Crystal; Symmetry; Method; Result
TaRuFe4; F-43m; DFT (PBEsol); "density 11.68 g cm⁻³; average nearest-neighbor distance 2.465 Å; a-axis lattice constant 6.599 Å; avg. NN distance at the Fe site (6 neighbors) 2.333 Å"
TiNbMoSi6; P2; MACE-MPA-0 (machine-learned potential); K0 218 GPa
MgBe3C8; Immm; DFT-LDA; electron band mass 0.36 m0
GaAlNSb; R3m; r2SCAN meta-GGA; V/N 18.6 Å3/atom